Relaxed structures from a DFT study of these cases:
- Si on N's site with added H near the interface of Si3N4 on the polar faces of GaN
- Si on N's site near the interface of Si3N4 on the polar faces of GaN

They can include metastable forms and reference structures, such as a clean host or a free molecule. Learned potentials proposed many of the starting structures, and made any amorphous part.

A periodic cell (Ga75H22N145Si51, charge +3, net moment 1 μB), relaxed in r2SCAN:
293
Lattice="11.4786 0 0 -0.4415 11.4701 0 -0.2932 -0.2245 23.9293" pbc="T T T"
H 7.294 10.261 0.013
N 10.165 1.212 0.424
N 0.03 6.612 0.535
N 9.185 4.386 0.672
N 1.695 0.41 0.832
N 6.998 1.945 0.783
N 3.839 2.696 0.829
N 0.761 3.551 0.826
N 6.132 4.962 0.756
N 2.177 8.834 0.812
N 10.547 9.612 0.767
N 4.307 11.077 0.77
N 3.061 5.757 0.857
N 8.304 7.332 0.916
N 5.274 8.06 0.878
N 7.434 10.382 1.005
Ga 8.743 2.478 1.219
Ga 0.412 1.661 1.324
Ga 1.787 7.008 1.338
Ga 10.135 7.814 1.316
Ga 9.248 10.95 1.296
Ga 6.539 0.249 1.416
Ga 3.382 0.884 1.434
Ga 5.695 3.15 1.382
Ga 2.585 4.066 1.444
Ga 10.95 4.855 1.402
Ga 7.846 5.535 1.441
Ga 4.757 6.244 1.391
Ga 0.853 10.157 1.355
Ga 7.005 8.594 1.541
Ga 3.927 9.318 1.464
N 8.81 2.469 3.248
N 0.375 1.715 3.312
N 5.668 3.227 3.35
N 10.977 4.801 3.328
N 1.7 7.061 3.338
N 10.112 7.802 3.286
N 0.833 10.089 3.346
N 9.249 10.897 3.296
N 6.556 0.164 3.385
N 3.491 0.918 3.39
N 2.584 3.974 3.39
N 7.885 5.512 3.366
N 4.828 6.291 3.368
N 3.93 9.336 3.391
N 7.018 8.587 3.454
Ga 1.698 0.423 3.94
Ga 10.114 1.213 3.943
Ga 7.027 1.966 3.923
Ga 3.038 5.777 3.943
Ga 10.557 9.582 3.927
Ga 3.916 2.707 3.995
Ga 0.819 3.481 3.962
Ga 9.222 4.229 3.951
Ga 6.109 4.994 3.986
Ga -0.042 6.568 3.982
Ga 8.359 7.295 3.973
Ga 5.244 8.053 4.027
Ga 2.148 8.829 3.98
Ga 7.477 10.4 3.972
Ga 4.364 11.129 4.021
N 1.71 0.419 5.934
N 10.132 1.186 5.927
N 7.03 1.947 5.915
N 0.833 3.475 5.928
N 9.231 4.22 5.914
N 6.12 4.987 5.936
N 3.04 5.773 5.92
N 8.333 7.288 5.932
N 2.173 8.836 5.944
N 10.576 9.53 5.928
N 3.921 2.71 5.955
N -0.05 6.534 5.954
N 5.255 8.064 5.977
N 7.512 10.386 5.965
N 4.377 11.127 5.979
Ga 7.886 5.482 6.521
Ga 1.737 7.049 6.54
Ga 7.026 8.598 6.526
Ga 0.862 10.107 6.535
Ga 9.311 10.863 6.463
Ga 6.592 0.176 6.557
Ga 3.476 0.936 6.572
Ga 0.414 1.705 6.58
Ga 8.784 2.438 6.552
Ga 5.691 3.202 6.562
Ga 2.599 3.992 6.558
Ga 10.993 4.733 6.552
Ga 4.801 6.261 6.553
Ga 10.084 7.761 6.596
Ga 3.932 9.343 6.573
N 6.542 0.181 8.546
N 3.473 0.962 8.542
N 8.791 2.402 8.521
N 5.693 3.194 8.526
N 2.595 3.992 8.527
N 10.999 4.765 8.512
N 7.876 5.473 8.466
N 4.795 6.246 8.512
N 1.717 7.073 8.494
N 7.057 8.594 8.502
N 3.95 9.336 8.529
N 9.627 10.751 8.495
N 0.409 1.71 8.568
H 8.818 10.145 8.634
N 0.914 10.156 8.56
Ga -0.08 6.609 9.042
Ga 8.427 7.256 8.991
Ga 9.223 4.233 9.097
Ga 6.13 4.973 9.132
Ga 5.243 8.005 9.108
Ga 1.754 0.488 9.246
Ga 10.143 1.204 9.203
Ga 7.016 1.96 9.198
Ga 3.924 2.741 9.192
Ga 0.858 3.505 9.21
Ga 3.016 5.763 9.164
Ga 2.217 8.806 9.183
Si 10.872 9.605 9.171
Ga 4.287 11.138 9.174
Ga 7.048 10.281 9.372
N 8.399 7.354 10.94
N 10.722 9.617 10.923
N 9.222 4.283 11.029
N -0.028 6.586 10.98
N 5.291 8.033 11.043
N 10.1 1.184 11.13
N 3.919 2.749 11.148
N 6.165 4.98 11.086
N 3.031 5.784 11.109
N 2.216 8.803 11.142
N 4.326 11.088 11.117
N 1.754 0.431 11.22
N 7.016 1.948 11.161
N 0.854 3.505 11.209
N 7.477 10.384 11.216
Ga 10.98 4.825 11.602
Ga 7.907 5.59 11.649
Ga 10.144 7.845 11.555
Ga 8.795 2.509 11.728
Ga 4.82 6.239 11.683
Ga 7.042 8.537 11.683
Ga 3.989 9.273 11.737
Ga 6.504 0.187 11.813
Ga 0.384 1.703 11.845
Ga 5.684 3.221 11.768
Ga 1.709 7.025 11.766
Ga 9.323 10.892 11.823
Ga 3.522 0.974 11.857
Ga 2.624 4.038 11.906
Ga 1.017 10.111 11.867
H 3.663 1.148 13.448
H 0.248 1.525 13.379
N 10.8 5.218 13.543
N 6.006 0.118 13.609
N 8.882 2.988 13.562
N 8.141 5.832 13.57
N 5.003 6.136 13.58
N 10.044 7.892 13.577
N 6.981 8.289 13.559
N 1.415 7.122 13.691
N 4.053 8.717 13.724
N 5.523 3.201 13.82
N 2.929 4.303 13.778
Ga 10.315 9.832 13.82
N 1.478 9.778 13.947
H -0.011 4.549 13.98
H 6.495 3.414 14.073
Si 9.155 4.597 14.059
Si 8.365 7.435 14.134
H 4.255 9.652 14.119
N 8.825 0.192 14.169
Si 5.486 7.635 14.183
Si 4.531 4.689 14.34
Si -0.167 6.795 14.257
H 0.422 2.674 14.424
Si 2.394 8.315 14.469
Si 5.443 1.443 14.626
Si 7.248 -0.128 14.749
Si 8.682 1.853 14.83
H 9.059 11.235 14.795
N 0.533 3.413 15.123
Si 2.163 3.918 15.246
Si 1.019 10.641 15.296
N 7.068 1.551 15.392
N 1.491 0.836 15.52
N 10.709 10.594 15.614
N 9.198 4.349 15.723
N 3.375 2.741 15.819
N 8.484 7.949 15.805
N 4.56 0.436 15.944
N 10.057 1.869 15.935
N 5.699 7.667 15.886
N 6.498 10.211 15.942
N -0.402 6.803 15.982
N 4.681 4.85 16.071
N 2.802 8.047 16.145
Si 10.612 3.481 16.17
Si -0.139 0.829 16.269
Si 2.989 1.208 16.328
H 9 5.103 16.369
N 1.929 5.271 16.364
Si 7.018 8.638 16.433
Si 9.787 7.587 16.89
Si 4.376 7.921 16.895
N 1.316 10.045 16.906
Si 4.523 3.365 16.992
Si 5.202 10.87 16.971
H 6.371 2.072 17.071
Si 3.417 5.409 17.188
Si 0.488 5.754 17.153
Si -0.34 10.177 17.31
N 11.065 4.227 17.603
Si 2.512 9.142 17.636
N 4.228 9.551 17.556
N 5.647 2.363 17.739
H 6.791 6.038 17.817
N -0.185 0.291 17.944
N 2.51 1.402 17.938
N 10.295 8.913 17.917
N 9.371 6.432 18.056
N 4.037 6.706 18.088
N 7.084 8.773 18.137
N 6.823 0.127 18.179
N 3.454 4.02 18.178
H 2.014 0.645 18.383
H 8.736 2.138 18.626
N 0.585 6.758 18.569
Si 7.902 5.982 18.782
Si 7.348 10.368 18.879
Si 2.644 2.763 18.953
N 9.642 2.201 19.087
Si 10.049 3.884 19.052
Si 5.886 1.282 19.164
N 8.342 4.418 19.318
N 2.08 8.842 19.337
Si 10.34 0.679 19.409
Si 10.545 6.509 19.355
N 8.964 10.67 19.478
Si 10.085 9.294 19.642
Si 6.488 8.121 19.712
Si 4.261 6.272 19.824
N 4.949 -0.071 19.937
Si 1.581 7.262 19.948
N 1.271 3.035 19.969
N 3.798 2.303 20.11
N 10.912 4.983 20.064
N 5.409 4.897 20.151
N 7.483 6.854 20.23
N 2.545 5.858 20.261
N 9.875 7.765 20.294
N 4.879 7.919 20.257
N 6.624 9.749 20.306
N 6.388 2.47 20.374
Si 7.105 4.032 20.431
N 2.122 0.317 20.492
Si 1.107 4.657 20.616
N -0.049 9.89 20.576
Si 1.7 10.062 20.589
Si 3.755 0.74 20.787
Si 4.883 3.367 20.756
Si 4.761 9.729 20.797
Si 1.114 1.595 21.049
N 10.974 0.929 21.109
H -0.41 10.705 21.092
Si 8.677 7.365 21.462
H 0.135 8.226 21.512
N 0.68 7.365 21.552
N 3.118 9.867 21.671
Si 7.242 10.091 21.908
N 8.348 0.281 22.126
N 7.356 4.3 22.163
N 0.76 4.826 22.318
N 8.194 8.744 22.306
N 4.505 3.633 22.411
N 9.534 6.023 22.354
N 5.514 10.138 22.392
H 7.545 0.83 22.457
N 4.064 0.931 22.461
Si 9.789 1.248 22.482
N 1.664 2.29 22.531
N 10.114 3.022 22.504
H 5.486 6.115 22.561
Si -0.178 6.231 22.644
Si 8.962 4.386 22.823
Si 5.78 4.716 22.936
Si 4.039 10.819 22.948
Si 3.42 2.397 23.038
Si 0.371 3.343 23.033
H 1.943 8.606 23.719
H 10.181 9.376 23.675
H 7.949 7.252 23.833
H 5.025 7.889 23.787

A periodic cell (Ga75H22N145Si51, charge +3, net moment 1 μB), relaxed in r2SCAN:
293
Lattice="11.4786 0 0 -0.4415 11.4701 0 -0.2932 -0.2245 23.9293" pbc="T T T"
H 7.137 10.253 0.012
N 10.159 1.245 0.408
N 0.032 6.636 0.55
N 9.189 4.417 0.689
N 10.539 9.642 0.748
N 1.695 0.454 0.804
N 6.992 1.972 0.785
N 3.841 2.727 0.836
N 0.758 3.578 0.835
N 6.14 4.994 0.773
N 2.181 8.849 0.802
N 4.307 11.097 0.778
N 3.054 5.789 0.876
N 8.308 7.36 0.927
N 5.277 8.08 0.898
N 7.394 10.391 0.982
Ga 8.734 2.514 1.217
Ga 9.205 10.986 1.22
Ga 0.401 1.686 1.319
Ga 10.134 7.844 1.321
Ga 0.862 10.193 1.294
Ga 6.53 0.281 1.426
Ga 3.38 0.912 1.426
Ga 5.694 3.181 1.389
Ga 2.583 4.092 1.448
Ga 10.952 4.889 1.422
Ga 4.753 6.268 1.405
Ga 1.776 7.034 1.365
Ga 7.851 5.572 1.468
Ga 3.925 9.339 1.47
Ga 7.007 8.607 1.571
N 8.781 2.527 3.244
N 9.188 10.979 3.21
N 0.351 1.754 3.303
N 10.106 7.886 3.304
N 0.85 10.144 3.282
N 6.529 0.202 3.384
N 3.482 0.958 3.381
N 5.654 3.27 3.355
N 2.568 4.009 3.394
N 10.958 4.862 3.355
N 7.877 5.579 3.403
N 4.805 6.323 3.383
N 1.664 7.089 3.369
N 3.913 9.36 3.397
N 7.016 8.604 3.487
Ga 10.539 9.728 3.768
Ga 1.689 0.47 3.917
Ga 10.077 1.263 3.92
Ga 7.004 2.001 3.927
Ga 3.901 2.743 3.994
Ga 0.8 3.523 3.954
Ga 9.2 4.274 3.962
Ga 6.092 5.036 3.997
Ga 3.014 5.809 3.96
Ga -0.089 6.639 4.041
Ga 8.386 7.353 4.05
Ga 5.228 8.081 4.044
Ga 2.122 8.864 3.971
Ga 7.448 10.435 3.958
Ga 4.341 11.157 4.019
N 10.552 9.843 5.742
H 10.283 8.869 5.826
N 1.69 0.468 5.91
N 10.073 1.248 5.899
N 6.988 1.972 5.914
N 0.808 3.505 5.915
N 9.192 4.261 5.925
N 6.08 5.018 5.947
N 2.997 5.803 5.939
N 2.117 8.859 5.94
N 7.437 10.401 5.931
N 3.89 2.74 5.952
N -0.131 6.596 6.041
N 8.378 7.335 6.044
N 5.223 8.085 5.991
N 4.334 11.143 5.974
Ga 0.365 1.732 6.544
Ga 7.835 5.502 6.534
Ga 0.836 10.165 6.497
Ga 9.167 10.964 6.5
Ga 6.541 0.196 6.569
Ga 3.451 0.963 6.565
Ga 8.734 2.482 6.552
Ga 5.653 3.223 6.567
Ga 2.57 4.014 6.568
Ga 10.966 4.729 6.553
Ga 4.761 6.289 6.579
Ga 1.687 7.074 6.562
Ga 6.996 8.617 6.559
Ga 3.885 9.361 6.576
Ga 9.988 7.465 7.185
N 6.55 0.14 8.546
N 3.438 0.926 8.526
N 0.362 1.708 8.519
N 8.733 2.431 8.517
N 5.635 3.179 8.529
N 2.564 3.992 8.539
N 10.966 4.67 8.519
N 7.808 5.448 8.485
N 4.762 6.266 8.539
N 1.669 7.06 8.518
N 6.985 8.596 8.52
N 3.835 9.333 8.529
N 0.688 10.122 8.5
N 9.265 10.858 8.485
Si 10.511 9.712 8.947
Ga 9.169 4.224 9.117
Ga -0.024 6.415 9.119
Ga 8.172 7.208 9.108
Ga 5.178 8.062 9.133
Ga 1.685 0.463 9.157
Ga 10.089 1.22 9.163
Ga 6.967 1.932 9.178
Ga 3.873 2.707 9.2
Ga 0.844 3.451 9.221
Ga 6.055 4.946 9.159
Ga 3.001 5.764 9.188
Ga 2.083 8.827 9.178
Ga 7.444 10.363 9.184
Ga 4.305 11.109 9.163
N 10.441 9.551 10.695
N 9.176 4.293 11.041
N -0.075 6.566 11.011
N 8.295 7.317 10.992
N 1.657 0.436 11.099
N 10.064 1.201 11.107
N 6.972 1.932 11.146
N 6.106 4.95 11.113
N 2.986 5.792 11.133
N 5.2 8.045 11.071
N 4.259 11.068 11.103
N 3.862 2.714 11.158
N 0.826 3.503 11.215
N 2.061 8.846 11.151
N 7.439 10.381 11.158
Ga 10.061 7.821 11.524
Ga 10.941 4.796 11.634
Ga 0.687 10.148 11.586
Ga 6.454 0.142 11.738
Ga 8.748 2.512 11.7
Ga 7.839 5.559 11.712
Ga 4.778 6.24 11.709
Ga 6.96 8.58 11.675
Ga 3.424 0.912 11.833
Ga 0.346 1.7 11.824
Ga 5.629 3.173 11.773
Ga 1.667 7.04 11.8
Ga 3.868 9.28 11.76
Ga 9.193 10.934 11.794
Ga 2.603 4.03 11.928
H 3.463 0.993 13.4
H 0.28 1.502 13.361
N 8.916 2.963 13.539
N 6.057 0.074 13.576
N 10.807 5.183 13.563
N 8.171 5.832 13.604
N 5.043 6.106 13.595
N 10.093 7.898 13.556
N 6.998 8.296 13.562
N 1.441 7.061 13.727
N 2.966 4.286 13.794
N 4.05 8.662 13.759
Ga -0.544 9.725 13.763
N 5.564 3.139 13.86
N 8.945 0.06 13.98
H 0.003 4.516 13.995
H 6.546 3.374 14.051
Si 9.165 4.571 14.081
Si 8.408 7.461 14.131
Si 5.513 7.614 14.197
N 1.527 9.648 14.199
H 4.232 9.6 14.152
Si -0.153 6.758 14.263
H 0.483 2.659 14.435
Si 4.568 4.662 14.363
Si 5.602 1.389 14.648
Si 2.423 8.226 14.568
H 9.203 11.057 14.556
Si 8.805 1.754 14.739
Si 6.905 11.227 14.653
N 0.578 3.399 15.135
N 7.232 1.43 15.339
Si 2.202 3.914 15.271
Si 1.161 10.616 15.466
N 1.588 0.821 15.553
N 10.818 10.569 15.64
N 9.225 4.305 15.739
N 8.526 7.932 15.811
N 4.657 0.461 15.946
N 10.135 1.817 15.867
N 3.419 2.765 15.85
N 5.741 7.651 15.9
N 6.58 10.188 15.931
N -0.372 6.785 15.991
N 4.727 4.865 16.09
Si 10.646 3.445 16.172
N 2.848 7.988 16.238
Si -0.066 0.793 16.253
Si 3.075 1.23 16.345
H 9.044 5.069 16.38
N 1.966 5.257 16.396
Si 7.067 8.614 16.443
Si 9.824 7.581 16.897
Si 4.44 7.903 16.935
Si 4.577 3.381 17.01
Si 5.284 10.864 16.964
H 6.455 2.089 17.095
N 1.388 10.074 17.08
Si 3.458 5.417 17.214
Si 0.519 5.74 17.17
Si -0.301 10.176 17.353
N 11.091 4.205 17.606
N 4.295 9.549 17.562
N 5.716 2.379 17.741
Si 2.584 9.115 17.713
H 6.828 6.038 17.83
N -0.16 0.302 17.947
N 10.328 8.904 17.933
N 2.6 1.397 17.959
N 9.409 6.427 18.069
N 4.11 6.692 18.133
N 7.121 8.767 18.149
N 6.871 0.126 18.184
N 3.512 4.026 18.206
H 2.126 0.623 18.399
H 8.744 2.14 18.648
N 0.625 6.75 18.588
Si 7.938 5.984 18.795
Si 7.39 10.363 18.889
Si 2.693 2.767 18.966
N 9.66 2.2 19.085
Si 10.075 3.881 19.057
Si 5.931 1.281 19.174
N 8.373 4.422 19.337
Si 10.37 0.684 19.405
Si 10.581 6.506 19.368
N 2.153 8.812 19.402
N 9.003 10.667 19.489
Si 6.522 8.124 19.729
Si 10.12 9.289 19.656
Si 4.305 6.267 19.859
N 4.988 -0.065 19.953
N 1.309 3.035 19.972
Si 1.621 7.248 19.982
N 3.834 2.31 20.134
N 10.944 4.976 20.071
N 5.452 4.897 20.182
N 7.519 6.857 20.243
N 2.583 5.846 20.29
N 9.913 7.762 20.31
N 4.919 7.921 20.293
N 6.659 9.753 20.318
N 6.426 2.471 20.389
Si 7.135 4.04 20.448
N 2.158 0.316 20.511
Si 1.138 4.652 20.629
N -0.011 9.893 20.581
Si 1.74 10.06 20.615
Si 3.79 0.745 20.802
Si 4.922 3.366 20.78
Si 4.799 9.732 20.818
N 11 0.943 21.11
Si 1.144 1.6 21.055
H -0.372 10.717 21.083
Si 8.71 7.372 21.474
H 0.172 8.233 21.528
N 0.712 7.369 21.577
N 3.157 9.879 21.698
Si 7.281 10.103 21.918
N 8.373 0.297 22.117
N 7.375 4.313 22.182
N 0.781 4.837 22.331
N 8.232 8.756 22.314
H 7.564 0.845 22.435
N 4.53 3.648 22.428
N 9.558 6.034 22.367
N 5.551 10.157 22.409
N 4.091 0.949 22.476
Si 9.807 1.274 22.473
N 1.68 2.308 22.538
N 10.126 3.045 22.506
H 5.506 6.137 22.572
Si -0.157 6.241 22.658
Si 8.978 4.406 22.839
Si 5.8 4.739 22.949
Si 3.435 2.416 23.044
Si 0.383 3.358 23.041
Si 4.067 10.837 22.961
H 1.967 8.584 23.711
H 10.156 9.372 23.656
H 7.948 7.285 23.845
H 5.037 7.908 23.807

A periodic cell (Ga75H22N145Si51), relaxed in r2SCAN:
293
Lattice="11.4786 0 0 -0.4415 11.4701 0 -0.2932 -0.2245 23.9293" pbc="T T T"
N 10.164 1.247 0.421
N 0.039 6.636 0.524
N 9.188 4.408 0.667
N 6.135 4.986 0.749
N 10.544 9.651 0.741
N 1.697 0.453 0.809
N 6.999 1.976 0.786
N 3.847 2.725 0.829
N 0.769 3.573 0.821
N 3.074 5.775 0.823
N 2.184 8.864 0.779
N 4.311 11.104 0.775
N 8.305 7.363 0.9
N 5.266 8.082 0.859
N 7.409 10.422 0.975
Ga 8.741 2.511 1.246
Ga 0.407 1.688 1.338
Ga 1.805 7.034 1.315
Ga 10.139 7.852 1.306
Ga 0.86 10.194 1.325
Ga 9.224 10.989 1.265
Ga 3.382 0.914 1.437
Ga 5.699 3.181 1.4
Ga 2.59 4.096 1.45
Ga 10.953 4.876 1.395
Ga 7.85 5.564 1.431
Ga 4.759 6.268 1.396
Ga 6.534 0.29 1.452
Ga 6.997 8.632 1.514
Ga 3.928 9.345 1.465
N 9.211 10.97 3.237
N 0.358 1.753 3.312
N 8.802 2.521 3.263
N 10.973 4.828 3.305
N 7.88 5.547 3.342
N 1.721 7.091 3.291
N 10.117 7.862 3.266
N 0.852 10.137 3.296
N 6.543 0.211 3.4
N 3.493 0.962 3.381
N 5.664 3.27 3.358
N 2.578 4.01 3.391
N 4.827 6.325 3.363
N 7 8.637 3.415
N 3.929 9.373 3.381
Ga 1.697 0.472 3.936
Ga -0.022 6.597 3.938
Ga 8.336 7.342 3.938
Ga 10.545 9.697 3.862
Ga 10.095 1.25 3.977
Ga 7.022 2.01 3.958
Ga 3.912 2.746 4.015
Ga 0.811 3.518 3.984
Ga 9.22 4.285 3.972
Ga 6.114 5.04 4.007
Ga 3.039 5.813 3.968
Ga 5.242 8.091 4.038
Ga 2.143 8.855 3.964
Ga 7.469 10.436 3.991
Ga 4.352 11.163 4.04
N 10.563 9.75 5.79
N 1.714 0.5 5.903
N 10.094 1.245 5.949
N 7.02 1.998 5.929
N 0.82 3.517 5.941
N 9.229 4.3 5.927
N 6.131 5.039 5.947
N 3.04 5.804 5.931
N -0.025 6.566 5.861
N 8.315 7.349 5.854
N 2.161 8.856 5.909
N 3.919 2.752 5.965
N 5.241 8.098 5.972
N 7.474 10.421 5.955
N 4.352 11.161 5.986
Ga 10.119 7.928 6.329
Ga 0.866 10.175 6.458
Ga 6.57 0.217 6.586
Ga 3.462 0.978 6.602
Ga 0.386 1.739 6.604
Ga 8.772 2.522 6.586
Ga 5.685 3.256 6.584
Ga 2.588 4.026 6.589
Ga 10.999 4.811 6.583
Ga 7.898 5.583 6.553
Ga 4.8 6.303 6.589
Ga 1.718 7.079 6.579
Ga 7.021 8.625 6.572
Ga 3.909 9.367 6.595
Ga 9.24 10.925 6.606
N 1.062 10.192 8.434
N 8.742 2.567 8.542
N 5.658 3.229 8.538
N 11.039 4.716 8.546
N 7.842 5.548 8.497
N 4.827 6.276 8.542
N 1.841 7.037 8.529
Si 10.211 8.017 8.547
N 6.917 8.659 8.523
N 3.909 9.358 8.539
N 6.513 0.226 8.554
N 3.444 0.971 8.563
N 0.385 1.7 8.592
N 2.594 3.996 8.555
H 0.182 9.669 8.565
N 9.115 11.065 8.59
Ga 9.22 4.359 9.14
Ga 5.207 8.078 9.147
Ga 10.056 1.333 9.218
Ga 6.993 1.998 9.186
Ga 3.907 2.736 9.212
Ga 0.861 3.47 9.247
Ga 6.129 4.99 9.163
Ga 3.085 5.756 9.204
Ga 0.124 6.454 9.24
Ga 8.179 7.332 9.192
Ga 2.199 8.805 9.222
Ga 7.363 10.424 9.192
Ga 4.302 11.143 9.168
Ga 1.719 0.459 9.274
Ga 10.126 9.901 9.706
N 9.197 4.358 11.075
N 6.135 4.971 11.123
N 8.285 7.36 11.121
N 5.228 8.049 11.092
N 4.264 11.089 11.112
N 10.042 1.263 11.17
N 6.985 1.965 11.161
N 3.889 2.743 11.172
N 3.022 5.785 11.156
N -0.013 6.579 11.163
N 2.121 8.827 11.188
N 7.424 10.408 11.185
N 1.705 0.41 11.254
N 0.834 3.501 11.254
N 10.487 9.825 11.582
Ga 6.453 0.166 11.722
Ga 8.753 2.591 11.717
Ga 10.965 4.827 11.712
Ga 4.804 6.248 11.72
Ga 6.972 8.602 11.748
Ga 5.653 3.211 11.782
Ga 7.849 5.607 11.769
Ga 10.083 7.856 11.75
Ga 3.915 9.281 11.763
Ga 3.476 0.958 11.862
Ga 0.346 1.695 11.868
Ga 2.606 4.039 11.933
Ga 1.705 7.032 11.868
Ga 9.05 11.087 12.047
Ga 0.933 10.109 12.066
H 3.72 1.105 13.444
H 0.217 1.486 13.406
N 6.095 0.017 13.56
N 8.918 2.952 13.58
N 10.781 5.175 13.637
N 5.008 6.104 13.617
N 6.974 8.29 13.633
N 8.057 5.763 13.687
N 9.991 7.786 13.651
N 2.945 4.271 13.809
N 1.408 7.119 13.782
N 4.053 8.68 13.763
N 5.566 3.132 13.873
N 9.005 0.007 13.998
N 1.574 9.812 13.982
H 6.54 3.38 14.088
H -0.034 4.508 14.064
Si 9.133 4.568 14.127
H 4.254 9.618 14.144
Si 8.392 7.412 14.173
Si 5.488 7.609 14.219
Si -0.219 6.819 14.289
Si 4.551 4.649 14.366
H 0.447 2.64 14.479
Si 2.384 8.331 14.512
H 9.307 10.977 14.549
Si 5.579 1.339 14.596
Si 6.93 11.184 14.651
Si 8.808 1.734 14.759
N 0.552 3.378 15.179
N 7.229 1.38 15.317
Si 2.174 3.898 15.279
Si 0.889 10.593 15.268
N 1.513 0.8 15.515
N 10.662 10.639 15.688
N 9.191 4.306 15.792
N 4.643 0.447 15.916
N 10.088 1.83 15.935
N 3.369 2.728 15.854
N 5.686 7.642 15.928
N 8.467 7.861 15.875
N 6.572 10.169 15.944
N -0.389 6.782 16.035
N 4.707 4.827 16.095
Si 10.614 3.45 16.202
N 2.801 8.038 16.197
Si -0.107 0.8 16.295
Si 3.013 1.169 16.29
H 9.035 5.097 16.405
N 1.952 5.25 16.405
Si 7.033 8.583 16.454
Si 9.804 7.58 16.913
Si 4.373 7.924 16.926
N 1.283 10.024 16.908
Si 5.26 10.86 16.939
Si 4.536 3.335 16.989
H 6.42 2.055 17.07
Si 3.447 5.389 17.21
Si 0.503 5.747 17.167
Si -0.369 10.193 17.311
N 11.082 4.205 17.632
Si 2.505 9.165 17.619
N 4.242 9.574 17.552
N 5.692 2.353 17.726
H 6.814 6.04 17.842
N 2.583 1.347 17.934
N -0.145 0.311 18.014
N 10.301 8.911 17.953
N 9.398 6.429 18.1
N 4.064 6.689 18.115
N 6.855 0.116 18.181
N 3.493 3.996 18.202
N 7.085 8.763 18.163
H 2.035 0.608 18.349
N 0.609 6.744 18.599
H 8.738 2.138 18.668
Si 7.926 5.985 18.803
Si 2.667 2.726 18.939
Si 7.373 10.356 18.888
N 9.643 2.201 19.128
Si 10.063 3.882 19.066
Si 5.914 1.27 19.157
N 8.356 4.419 19.339
N 2.106 8.846 19.348
Si 10.361 0.681 19.428
Si 10.569 6.508 19.382
N 8.979 10.668 19.512
Si 6.503 8.121 19.729
Si 10.111 9.293 19.657
Si 4.28 6.27 19.835
N 4.976 -0.071 19.953
N 1.294 3.024 19.963
Si 1.609 7.263 19.952
N 3.813 2.295 20.118
N 10.93 4.975 20.085
N 5.432 4.896 20.163
N 2.569 5.854 20.279
N 7.499 6.856 20.254
N 9.903 7.767 20.325
N 4.896 7.918 20.282
N 6.64 9.751 20.323
N 6.401 2.467 20.371
Si 7.116 4.03 20.437
N 2.143 0.315 20.51
Si 1.129 4.65 20.613
N -0.028 9.886 20.612
Si 1.718 10.061 20.595
Si 3.776 0.737 20.796
Si 4.896 3.363 20.751
Si 4.782 9.734 20.808
N 10.992 0.932 21.136
Si 1.132 1.595 21.054
H -0.386 10.704 21.124
Si 8.697 7.37 21.473
H 0.171 8.234 21.525
N 0.71 7.368 21.563
N 3.14 9.877 21.684
Si 7.267 10.097 21.917
N 8.365 0.29 22.137
N 7.366 4.299 22.169
N 0.781 4.832 22.318
N 8.211 8.748 22.317
N 4.517 3.641 22.405
N 9.548 6.026 22.357
N 5.534 10.151 22.405
H 7.565 0.827 22.495
N 4.082 0.944 22.468
Si 9.804 1.267 22.492
N 1.682 2.305 22.529
N 10.127 3.04 22.502
H 5.501 6.122 22.549
Si -0.16 6.237 22.642
Si 8.973 4.395 22.825
Si 5.788 4.725 22.932
Si 3.432 2.411 23.04
Si 0.386 3.354 23.033
Si 4.058 10.835 22.959
H 10.171 9.407 23.649
H 1.967 8.636 23.688
H 7.952 7.289 23.819
H 5.002 7.904 23.768
H 6.887 10.121 23.924
